{"compound": "LaPd4As2", "space_group": "P42/mnm", "method": "DFT (r2SCAN)", "free-carrier plasma energy without interband screening [eV]": 3.61, "unscreened plasma energy (minimum over polarisation directions) [eV]": 2.94, "lowest plasmon energy ħω_pl [eV]": 13.43, "negative of the ratio of the real to the imaginary part of the permittivity at 633 nm": 0.16, "total solar absorptance of an opaque surface [%]": 44, "luminous transmittance T_lum for a 10 nm thin film [%]": 30}
{"compound": "tetragonal Ca2HfPt4Ga3", "space_group": "P-4m2", "method": "DFT (r2SCAN)", "free-carrier plasma energy without interband screening [eV]": 2.90, "unscreened plasma energy (minimum over polarisation directions) [eV]": 1.96, "lowest plasmon energy ħω_pl [eV]": 13.46, "negative of the ratio of the real to the imaginary part of the permittivity at 633 nm": 0.47, "total solar absorptance of an opaque surface [%]": 42, "luminous transmittance T_lum for a 10 nm thin film [%]": 32}